| Compound | Symmetry | Case | Method | Remark | Isotropic hyperfine parameter a for ¹⁷O [MHz] | Uniaxial hyperfine constant b of the oxygen-17 nucleus (A∥ = a + 2b) [MHz] | ¹⁷O CQ [MHz] | Voronoi atomic spin population ρ [electrons] |
|---|---|---|---|---|---|---|---|---|
| alpha-Al2O3 | R-3c | Y on Al's site next to interstitial O, charge +2, spin 1, about C1 symmetry, nucleus: O with 3 Al at 1.90 to 2.17 Å, 1 O at 2.08 Å and 1 Y at 2.35 Å, 4.87 Å from the atom with the most spin | PBEsol on HSE06 geometries | - | -13.7 | -35.4 | -5.61 | 0.445 |
| monoclinic ZrO2 | - | Ga–N complex (Ga_{Zr}–N_{O}), charge +1, spin 1/2, on the O site with 3 Zr at a mean 2.09 Å, about C1 symmetry, nucleus: O with 3 Zr at 2.03 to 2.19 Å, 2.84 Å from the atom with the most spin | PBEsol on HSE06 geometries | this charge is never the stable one | -5.93 | -4.13 | 0.59 | 0.026 |